DFT results

reaction MoH2Cp2* → MoH2(cyclo[CCHCHCHCH])(Cp)* + H* on Mo(110) precovered with 1.1 (Cp) per nm², 1.75 nm² cell
functional: harmonic transition-state theory on r2SCAN+rVV10//rev-vdW-DF2
remark: the same calculation in rev-vdW-DF2 missed its lab check on clean surfaces' barriers; may be too fast, as any rise to the separated fragments isn't counted
log10 of the reactive sticking coefficient at 300 °C, neglecting site blocking by the layer: 0.0

amorphous InGaZnO4 with 6.9 OH per nm², surface O atom (bonded to H and In, and to Al of the adsorbate; 0.4 Å above the adsorbate-free surface's top heavy atom) beside the adsorbed product of the step O-H* + AlMe3 → O-AlMe2* + CH4, coverage 0.86 per nm²
functional: r2SCAN ΔSCF on r2SCAN+rVV10 geometries
remark: its lab check passed, but had no case like this; one small patch, and a learned potential made the glass; the surface is metastable, as it has a lower form; the product may have lower forms
O 1s BE (vs. E_vac of the adsorbate-free surface, one-point calibration to experiment): 536.85 eV
oxygen 1s core-electron binding energy shift (ΔCEBE) from the same level in the substrate: 2.30 eV
initial-state term of ΔE_B(O 1s) relative to the substrate line: 0.58 eV
final-state relaxation term in BE(O 1s) − BE(substrate O 1s): 1.72 eV

clean Si-terminated Ge(001)-(2×1), reaction GeH4(g) → GeH3* + H* (dissociative adsorption) at the two atoms of one dimer (bare Si and bare Si), 2.56 nm² cell
functional: r2SCAN+rVV10
remark: this method missed its lab check on barriers
activation barrier from the adsorbed state: 0.31 eV
transition-state energy relative to the separated reactants: -0.15 eV
reverse barrier: 2.27 eV
overall activation energy, largest rise from any state to a later one: 0.31 eV

initially bare Ru(10-10), after adsorbing 4.4 O per nm², 0.92 nm² cell
functional: r2SCAN+rVV10
remark: r2SCAN+rVV10's magnetism here may be an artefact; this method missed its lab check on level shifts
electronic work function: 5.42 eV
work function change relative to the unmodified surface: 0.56 eV

polar orthorhombic (Pca21) Hf0.5Zr0.5O2 with Ti on 6.25% of the cation sites, clamped to the polar phase's (001) plane at +1% biaxial strain, in its own lowest orientation, one quasi-random Hf15Zr15Ti2O64 cell
functional: DFT (r2SCAN)
remark: not checked against measurements
relative energy (polar Pca2_1 film = 0): -4.6 meV per formula unit

Mo(NH3)F6 on Mo/N-terminated β-Mo2N(001)
functional: RPBE//rev-vdW-DF2
remark: the same calculation in rev-vdW-DF2 missed its lab check
formation energy (reference phases: Mo(s), HF(g), NH3(g), H2(g)): -4.61 eV

polar o-HfO2 with 3.12% of the cations replaced by Cd and 1.56% of the O sites left vacant as compensation, stress-free, one quasi-random Hf31CdO63 cell, uniform polarization reversal with oxygen crossing the cation planes, through Pbcm
functional: r2SCAN+rVV10
remark: this method missed its lab check; real films switch at far lower fields
intrinsic coercive field from max. dE/dP along the path, forward switching: 18.0 MV/cm
intrinsic E_c from the steepest slope of the path (backward): 18.0 MV/cm

amorphous-phase In2O3, O atom (bonded to 3 In; 3.82 Å from the defect) at an O vacancy (charge +2; the missing O was bonded to 4 In; nearest metals In at 2.5 Å, In at 2.6 Å, In at 2.6 Å, In at 2.8 Å and In at 3.3 Å)
functional: DFT (r2SCAN)
remark: not checked against measurements; a learned potential made the glass; without the cell's charged background, about 0.2 eV higher per unit of positive charge; with the core hole its sign may differ
O 1s binding energy shift without final-state effects, relative to the O average in the defect-free film: -0.46 eV
ΔE_B(O 1s, initial state) with respect to the same site in the defect-free cell: -0.14 eV